Calculated properties

At the RPBE//rev-vdW-DF2 level, the reaction SiHCl3* → SiCl3* + H* on Si-terminated C54-TiSi2(111) precovered with 8.8 Si per nm² (1.36 nm² cell) (remark: the clean surface's value is doubtful; it binds differently on the clean surface) shows a change in apparent activation energy relative to the clean surface, both measured from the gas phase of 0.96 eV.
According to RPBE ΔSCF on r²SCAN+rVV10 geometries, a Sn atom (bonded to 2 Cl) of gaseous tin dichloride (SnCl2) (isolated-molecule calculation) has a core-level Sn 3d5/2 binding-energy shift (relative to Sn bonded to 4 C in gaseous SnMe4) of 2.84 eV.
According to transition-state theory on optB88-vdW//r²SCAN+rVV10, the reaction N-[C4H8O]* + Mo(NtBu)2(NMe2)2 → N-Mo(NtBu)2(NMe2)* + [C4H8O]NMe2* (Mo(NtBu)2(NMe2)2 = bis(tert-butylimido)bis(dimethylamido)molybdenum) at a full inhibitor layer of butanal (bound by butanal → C4H8O*; 0.9 per nm²) on amorphous Si3N4 with 4.3 NH2 and 4.3 NH per nm² (1.16 nm² cell, gas at 10 Pa) (remark: not checked against measurements; crowded by its periodic images; from a constrained structure, not a true saddle; its edge-sharing tetrahedra may be unusually reactive; one patch of a glass that a learned potential made; the slab has a lower form; with estimated vibrations) has a log10 of the forward rate constant from the adsorbed state (s⁻¹) at 250 °C of -39.1.
According to r²SCAN+rVV10//rev-vdW-DF2, CH3N adsorbed on Co/Si-terminated CoSi2(110) (remark: the same calculation in rev-vdW-DF2 missed its lab check) has a formation energy referenced to gas-phase CH4, NH3 and H2 of 0.17 eV.
At the r²SCAN+rVV10 level, vacancy-compensated Er-doped HfO2 (monoclinic, P21/c) with 18.8% Er on cation sites and 4.69% vacancies on O sites (cell and ions relaxed to zero stress, single Hf26Er6O61 SQS cell) shows a β angle of 98.7 degrees and a volume/cation of 35.19 Å³.
At the optB88-vdW//rev-vdW-DF2 level, the reaction 17/4 TaSi2(s) + Ta(N(CH3)2)5(g) → 5/4 Si3N4(s) + 19/4 SiC(s) + 21/4 TaC(s) + 15 H2(g) (remark: this method missed its lab check, putting depositions too far uphill) shows a ΔE_elec of reaction of -10.09 eV, a Δ_rG at 200 °C, p_i = 1 bar for every gas of -20.59 eV, a Δ_rG at 300 °C, p_i = 1 bar for every gas of -22.10 eV and a Δ_rG at 400 °C, p_i = 1 bar for every gas of -23.64 eV.
According to r²SCAN+rVV10, wurtzite AlN alloyed with Zn and Mo at 12.5% and 4.17% of the cation sites, respectively (zero pressure, single Al40Zn6Mo2N48 SQS realization, lowest switching path found with all atoms free to move independently, 48 f.u.) has a transition-state cell volume normalized per cation site of 21.90 Å³, an axial ratio c/a at the transition state of 1.622 and a theoretical band gap E_g (at the transition state) of 0.7 eV.
At the DD-PBE0 on HSE06 geometries level, Pt on Ga's site in wurtzite GaN [P63mc] (charge 0, spin 3/2, about C3v symmetry, nucleus: Ga with 4 N at 1.93 to 1.95 Å, 3.21 Å from the atom with the most spin, mean of 6 alike) (remark: the isotropic part lacks core polarization) shows an isotropic hyperfine parameter a(⁶⁹Ga) of -3.52 MHz and a ⁶⁹Ga anisotropic hyperfine parameter b (A∥ = a + 2b) of -0.73 MHz.
According to HSE06 + Boltzmann transport with a constant mean free path, tetragonal Nb5Ge3 (after r2SCAN structural relaxation) (remark: not checked against measurements) has a three-axis-averaged transverse orbital Δρ/ρ(0) at Bℓ = 100 T nm (ℓ the mean free path) of 4.5 %, a three-axis-averaged transverse orbital Δρ/ρ(0) at Bℓ = 1000 T nm (ℓ the mean free path) of 70 %, an orbital Δρ_∥/ρ_0 averaged over three axes at Bℓ = 100 T·nm of 1.9 % and an orbital Δρ_∥/ρ_0 averaged over three axes at Bℓ = 1000 T·nm of 24 %.
At the PBE0-D3(BJ) level, the gas-phase reaction As(vinyl)3 → As(vinyl)2 + vinyl (remark: not checked against measurements) shows a ΔH_diss(298 K) of the bond of 269.8 kJ mol⁻¹ and an entropy of reaction at 298 K and 1 bar of 170 J/(mol K).
At the LAK on r²SCAN geometries level, an In atom (bonded to 6 O; to 5 O without the defect; 3.98 Å from the defect) at interstitial H (charge -1; as H on metal; nearest metals In at 1.9 Å, In at 1.9 Å, In at 2.1 Å, In at 3.0 Å and In at 3.2 Å) in In-Zn-O in the amorphous phase (In:Zn at. ratio 5:1) (remark: such values missed their lab check, which had only other elements; a learned potential made the glass; usually not the lowest form at this charge) shows a C_Q(¹¹⁵In) of 241 MHz.
According to r²SCAN+rVV10, the reaction Al(CF3COO)* + 2 F* → Al vacancy + AlF2(CF3COO)(g) at a top Al atom (originally bonded to 3 O and 3 F) on fluorinated α-Al2O3(0001), with 15.3 F per nm² (1.37 nm² cell) (remark: not checked against measurements) has an E_des of the etch product of 3.78 eV.